- InGa4 in C2/m, monoclinic: r2SCAN minimum optical phonon frequency ω_min at the Γ point (imaginary modes negative) 47.08 cm-1
- ZnAgBa4 in P4/mmm, tetragonal: r2SCAN cell parameter a 4.148 Å, lattice parameter c 15.34 Å, density 4.544 g/cm^3, average nearest-neighbor distance ⟨d_NN⟩ 3.508 Å
- GaInNAs in R3m, rhombohedral, -2% biaxial strain in the (0001) plane: PBEsol volume 18.4 Å³/atom
- Al2Hf in P6/mmm, hexagonal, on the lattice of YAl2: r2SCAN density of electronic states g(E) within roughly 0.2 eV on either side of the Fermi level 0.439 states/eV per atom, ⟨v_F⟩ 6.500 10⁵ m/s
- Cu3InO2 in R-3m, rhombohedral, at 5 GPa: OFR2 density of electronic states g(E) within roughly 0.2 eV on either side of the Fermi level 0.110 states/eV per atom
- WLuSr2O6 in C2/m, monoclinic: r2SCAN (remark: without LO-TO splitting) highest optical phonon frequency at Γ 811 cm-1
- NbRu2Al in Fm-3m: optB86b-vdW density of electronic states g(E) within roughly 0.2 eV on either side of the Fermi level 0.076 states/eV per atom
- Sr3NF3 in P21/m, monoclinic: MS1 CBM effective mass 0.49 m_e
- HgCN2 in R-3m, rhombohedral: PBEsol0 calculated bandgap 2.47 eV
- MgAg2GeSe2Te2 in C2, monoclinic: r2SCAN E_form -0.42 eV per atom
- Sb2SeSTe in Cc, monoclinic: r2SCAN calculated minimum direct band gap 1.256 eV
- In2AgZn in Pm: PBEsol density of electronic states g(E) within roughly 0.2 eV on either side of the Fermi level 0.315 states/eV per atom, G_VRH 19.55 GPa, VRH-averaged elastic modulus E 53.12 GPa, ħω_p (directional average) 8.189 eV, orientation-averaged ρλ product 9.809 10⁻¹⁶ Ω m², Hill-averaged Poisson ratio 0.359
- HgCd2MgTe4 in P2/m, monoclinic: PBEsol volume 26.9 Å³/atom
- SnO2 in Pbca, +1.5% biaxial strain in the (001) plane, other dimensions held: CAM-B3LYP (remark: doubtful: this method may have relaxed the cell to another structure than the given one) minimum optical phonon frequency ω_min at the Γ point (imaginary modes negative) 69.39 cm-1
- Ca3SbBr3 in Pm-3m, cubic: PBEsol bulk modulus B 33 GPa
- Lu2Ba3O7 in I4/mmm, tetragonal, +1% biaxial strain in the (110) plane: r2SCAN density of electronic states g(E) within roughly 0.4 eV on either side of the Fermi level 0.915 states/eV per atom, energy relative to the unstrained structure 2.051 meV per atom, mean biaxial stress (tension positive) 1.806 GPa